DFT results

According to rev-vdW-DF2//r2SCAN+rVV10, initially unpassivated ZrN(100) with chlorine adsorbed to an areal density of 4.8 atoms/nm² (lateral cell area of 0.84 nm²) has a work function of 5.73 eV and a change in work function from the unmodified surface of 3.01 eV. According to DD-r2SCAN, a pair made of interstitial C and the O interstitial in 4H-SiC (net magnetization 1 μB (q = +1), 0 μB (q = 0)) (remark: such values missed their lab check) has an emission width at 0 K (electron capture at charge +1) of 0.28 eV and an emission width at 0 K (hole capture at charge 0) of 0.49 eV. At the detailed balance with unit sticking on rev-vdW-DF2 level, CH3(ads) on Rh(100) (remark: this method missed its lab check on binding energies) shows a log10 of the desorption rate constant in s⁻¹ (200 °C) of -6.4, a log10 of the desorption rate constant in s⁻¹ (300 °C) of -2.5 and a log10 of the desorption rate constant in s⁻¹ (400 °C) of 0.2. At the HSE06 on r2SCAN geometries level, an O atom (bonded to 3 Ga; 2.37 Å from the defect) at an O vacancy holding two H (charge +2; as one H on metal and a hydroxyl; the missing O was bonded to 1 In, 1 Ga and 2 Zn; nearest metals Zn at 1.9 Å, Zn at 2.0 Å, Ga at 2.2 Å, In at 2.4 Å and Ga at 3.5 Å) in amorphous In-Ga-Zn oxide (In:Ga:Zn = 1:4:1) (remark: such values missed their lab check; a learned potential made the glass; the structure isn't a minimum in HSE06) shows a quadrupole coupling C_Q of ¹⁷O of 6.33 MHz. At the r2SCAN with HSE06 band edges level, the Ta interstitial in ordered ZnSe0.25S0.75 [#215] (ordered phase of the alloy) (remark: a lower state may be missing; such peaks were too low in GaN) shows an emission peak if radiative (hole capture at charge +1) of 1.24 eV. According to ωB97M-V/SMD//B3LYP-D4, Si–N bond cleavage by H3PO4 at SiF2-NH in the SiF2NH(SiH2NH)3 ring (silicon nitride cluster model) in aqueous solution (with 3 extra explicit water molecules and 1 M etchant, via an associative route) (remark: this method missed its lab check) has a Gibbs energy of the reactant complex relative to the separated reactants (25 °C) of 29.3 kJ/mol, a Gibbs energy of the first transition state relative to the separated reactants (Si-O forms and H transfer, 25 °C) of 49.3 kJ/mol, a Gibbs energy of the first intermediate relative to the separated reactants (adduct, 25 °C) of -8.0 kJ/mol, a Gibbs energy of the second intermediate relative to the separated reactants (adduct, 25 °C) of -2.8 kJ/mol, a Gibbs energy of the second transition state relative to the separated reactants (Si-N breaks, 25 °C) of 27.0 kJ/mol and a Gibbs energy of the product complex relative to the separated reactants (25 °C) of -36.1 kJ/mol. According to HSE06 on r2SCAN geometries, cleavage through a sheet of Sn on Ge sites in the (111) plane of Ge [Fd-3m] (1.79 Sn per nm² or 1 per 4 primitive cells of the plane, neutral cell, cut between atomic planes 2.46 Å apart) (remark: not checked against measurements; less certain, as the guest may lift the face's reconstruction) has a change in the relaxed work of separation per Sn atom (its segregation energy from the crystal to the new surface, negative if it embrittles) of -0.38 eV, a relative change in the relaxed work of separation (from the pure crystal's) of -4.6 % and a relaxed work of separation (both faces together) of 2.27 J/m². According to r2SCAN + T-matrix and Boltzmann transport, substitutional Co in C [#227] (charge state -2, 3 unpaired electrons, free-carrier scattering neglected, defect concentration 1 × 10²⁰ cm⁻³) (remark: this method missed its lab check on dopants that give free carriers; leaves out scattering by the defect's spin or reorientation) has a lattice thermal conductivity at 300 K (free paths limited by boundaries to 20 nm) of 61.4 W/(m K), a lattice thermal conductivity at 300 K (free paths limited by boundaries to 100 nm) of 161 W/(m K) and a lattice thermal conductivity at 300 K (free paths limited by boundaries to 1000 nm) of 302 W/(m K). According to TASK, missing O atom with 2 H atoms added, near the boundary of amorphous La2O3 on amorphous HfO2 (0.5 Å into the a-HfO2 from interface 1) (remark: one site in one model; shallow levels aren't counted; the passivant doesn't stay bonded at the defect; includes a wider rearrangement of the stack; its depth differs with its charge) has a stable charge with the Fermi level at the VBM of amorphous La2O3 of 4 e and a stable charge with the Fermi level at the CBM of amorphous La2O3 of -2 e. According to PBE0-D3(BJ) on r2SCAN+rVV10 geometries, the reaction Si-Si + H2 → Si-H + H-Si of one molecule with one Si-Si bond in Si52N56H16 supercell representing Si-rich amorphous SiN:H with 13 at% H (one typical scissile bond of 2.37 Å, first coordination shell of the attacked Si: 1 H, 2 N, 1 Si, of the leaving Si: 2 N, 2 Si at 105°, 115° and 124° from the bond) (remark: the same calculation in r2SCAN+rVV10 missed its lab check on reaction energies; the glass is a bond-switching model) has a reaction energy (from the free gas and the empty glass, negative if favourable) of -0.32 eV. At the HSE06 ΔSCF on r2SCAN+rVV10 geometries level, a C atom (in C12H29N3Ta; bonded to 3 H and C; C-C 1.53 Å) of reacted Ta(NtBu)(NEt2)3 (split into C12H29N3Ta (on O and Zr) and C4H10N (on Zr)) on clean (-111) face of ZrO2 in the monoclinic phase (at a coverage of 0.56/nm²) (remark: its lab check passed, but had no case like this; other products may be lower) shows a core-level C 1s binding energy (from the vacuum level of the adsorbate-free surface, calibrated to one measured line) of 289.60 eV. According to RPBE, Mn at the coherent interface of Ir(111) with Ru(0001) (one solute atom per 0.77 nm², matched at 1:1 surface cells, rotated by 0°, Ru strained by 0.5% and 0.5%) (remark: not checked against measurements; an idealized interface, with no sites tried inside the Ru) has a segregation energy from a substitutional site in bulk Ir (negative if bound) (most stable site) of 0.03 eV. At the PBEsol on HSE06 geometries level, a pair made of Ca at the Ga position and In at the Ga position in GaN (charge +1, spin 1, about Cs symmetry, nucleus: Ca with 5 N at 2.19 to 2.90 Å, part of the defect, 2.26 Å from the atom with the most spin) (remark: the isotropic part lacks core polarization) shows an isotropic ⁴³Ca hyperfine coupling a of 3.74 MHz and an axial ⁴³Ca hyperfine coupling b (A∥ = a + 2b) of 1.94 MHz. According to r2SCAN+rVV10, the reaction O-H* + AlBr3 → O-AlBr2* + HBr (first ligand exchange) on (-111) surface of monoclinic HfO2, hydroxylated with 2.3 terminal and 2.3 bridging OH per nm² (periodic cell with a 1.31 nm² cross section) (remark: other bonds change too; the saddle covers only part of the step; the saddle may be that of another motion) has a H-Br distance at the transition state (a bond that the reaction forms) of 2.25 Å, a Al-O distance at the transition state (a bond that the reaction forms) of 3.14 Å, a O-H distance at the transition state (a bond that the reaction breaks) of 0.97 Å and a Al-Br distance at the transition state (a bond that the reaction breaks) of 2.31 Å. At the rev-vdW-DF2 on r2SCAN+rVV10 geometries level, the reaction W-O + HCl → W-Cl + H-O of one molecule with one W-O bond in amorphous WO3 (at one 1.7 Å bond picked for a low transition state, with the attacked W bonded to 5 O, and the leaving O to 1 W) (remark: barely checked against measurements; a learned potential made the glass; other bonds change too; its cells are open ones, with large voids; probably about 0.2 eV too low, to judge by coupled cluster on molecules; the search is unsure in glasses with a metal; the attacked bond doesn't fully break) shows a transition-state energy (relative to the free gas and the empty glass) of -0.11 eV and an activation barrier (from the molecule's lowest state beside the bond) of 0.22 eV. According to RPBE on rescaled r2SCAN geometries, an isolated [2-1-10] wire in vacuum, 0.83 nm in diameter, of TaSi2 [#180] (18 atoms/cell, cell formula Ta6Si12, 300 K, I ∥ wire axis) (remark: not checked against measurements; partly reconstructed from the ideal cut) has a ballistic conductance (Fermi level shifted by -0.2 eV) of 3.68 G₀, a ballistic conductance (Fermi level shifted by -0.1 eV) of 4.62 G₀, a ballistic conductance (Fermi level shifted by +0.1 eV) of 2.41 G₀ and a ballistic conductance (Fermi level shifted by +0.2 eV) of 2.90 G₀. According to LAK on r2SCAN geometries, an O atom (bonded to 2 In and 1 Ga; 3.87 Å from the defect) at interstitial H (charge +1; as a hydroxyl; nearest metals In at 2.6 Å, In at 2.6 Å, Ga at 2.6 Å, Ga at 2.7 Å and In at 3.0 Å) in amorphous In-Ga-Zn oxide (In:Ga:Zn = 3:2:1) (remark: such values missed their lab check; a learned potential made the glass) has a quadrupole coupling C_Q of ¹⁷O of 4.83 MHz. At the LC-ωPBE-D3(BJ)/SMD//B3LYP-D4 level, the aqueous cleavage of the Si-H bond of Si(OSiH3)3-H (a cluster model of silicon's native oxide) by water (helped by ethylenediamine) (3 further explicit waters, etchant at 1 mol/L, associative path) (remark: this method missed its lab check) shows a Gibbs energy of the first transition state relative to the separated reactants (Si-O forms and H transfer, 25 °C) of 56.9 kJ/mol and a Gibbs energy of the intermediate relative to the separated reactants (adduct, 25 °C) of 22.8 kJ/mol. According to harmonic transition-state theory on optB88-vdW//rev-vdW-DF2, the reaction CH3CH2I* → CH2CH2I* + H* on Pt(111) (remark: the same calculation in rev-vdW-DF2 missed its lab check on barriers; further bonds break past the saddle) has a log10 of the forward rate constant in s⁻¹ (200 °C) of 10.6, a log10 of the forward rate constant in s⁻¹ (300 °C) of 11.0, a log10 of the forward rate constant in s⁻¹ (400 °C) of 11.2, a log10 of the backward rate constant in s⁻¹ (300 °C, per site at unit coverages) of 11.4 and a log10 of the reaction probability per collision from the gas (300 °C) of 0.0. According to PBEsol on HSE06 geometries, a pair made of N at the O position and Zr at the Al position in alpha-Al2O3 (charge +1, spin 1/2, about C1 symmetry, nucleus: O with 4 Al at 1.85 to 2.02 Å, 2.62 Å from the atom with the most spin) has an isotropic ¹⁷O hyperfine coupling a of -10.9 MHz, an axial ¹⁷O hyperfine coupling b (A∥ = a + 2b) of -9.60 MHz, a quadrupole coupling eQVzz/h of ¹⁷O of 2.15 MHz and a net spin on the atom (in its Voronoi cell) of 0.058 electrons. At the rev-vdW-DF2 level, the reaction AlH(CH3)2* → Al(CH3)2* + H* on Al-terminated θ-CuAl2(001) precovered with 3.8 (Cp) per nm² (simulation cell of 1.83 nm² in the surface plane) (remark: this method puts whole depositions too far uphill; the surface itself rearranges; an adsorbed state may be short-lived; the search may have missed a lower arrangement of the layer) shows a reaction energy (each species adsorbed separately) of 0.25 eV. According to PW6B95-D3(BJ)//ωB97X-D3(BJ), the MoF5 + GeH3F abstraction channel of the gas-phase MoF6 + GeH3 reaction (remark: the same calculation in ωB97M-V missed its lab check on transition metals' reaction enthalpies) has a reaction enthalpy at 298 K of -175.6 kJ/mol. According to r2SCAN+rVV10, the reaction Zn-O + CH3OH → Zn-OCH3 + H-O of one molecule with one Zn-O bond in Zn2SiO4 (amorphous) (at one 2.05 Å bond picked for a low transition state and for a low product, with the attacked Zn bonded to 4 O, and the leaving O to 1 Si and 2 Zn at angles of 121° and 122° to the bond, with the molecule beside it, before it reacts) (remark: a learned potential made the glass; other bonds change too) has a distance from the attacked Zn to the leaving O of 1.97 Å, a distance from the attacked Zn to the molecule's O of 2.26 Å, a distance from the molecule's O to the transferred H of 0.98 Å and a distance from the leaving O to the transferred H of 3.14 Å. At the r²SCAN level, a Zn atom (bonded to 4 O; to 5 O without the defect; 3.16 Å from the defect) at an O vacancy with one H 2.5 Å away (charge -1; as H on metal; the missing O was bonded to 2 In, 1 Ga and 1 Zn; the metals nearest to the vacant site are In at 1.8 Å, In at 1.9 Å, Ga at 2.3 Å, Zn at 2.5 Å and Zn at 3.7 Å) in amorphous In-Ga-Zn oxide (In:Ga:Zn = 1:3:2) (remark: not checked against measurements; a learned potential made the glass; metals trap two of the electrons, and in HSE06 such forms are almost never as stable as charge +1; without the cell's charged background, about 0.2 eV higher per unit of positive charge; with the core hole its sign may differ) shows an initial-state Zn 1s binding-energy shift (relative to its element's mean in the defect-free film) of -0.48 eV and an initial-state Zn 1s binding-energy shift (relative to the same atom without the defect) of 0.16 eV.